First-principles data

InGaZnO4:Mn (R3m, 11.1% substitution on the Ga site, [Mn] = 1.4×10²¹ cm⁻³), crystal with Ga and Zn in separate layers, periodic array of neutral dopants, at the undoped r2SCAN lattice, no spin-orbit coupling
functional: TASK on r2SCAN geometries
remark: not checked against measurements
theoretical mean energy of the majority-spin Mn d level in the gap (above the valence band edge): 2.04 eV
theoretical bottom of the majority-spin Mn d level in the gap (above the valence band edge): 1.99 eV
theoretical top of the majority-spin Mn d level in the gap (above the valence band edge): 2.06 eV
filling of the majority-spin Mn d level in the gap: 0.0 %
share on Mn of the majority-spin Mn d level in the gap: 58 %